Calculated properties

Calculations on Ba3Al2O6 (Pnnm) (temperature: 600) with Boltzmann equation in PET-MAD, on a structure that the potential relaxed and DFT didn't yield a phonon ⟨Γ/ω⟩ at 600 K (MLIP, BTE) of 15.70 %.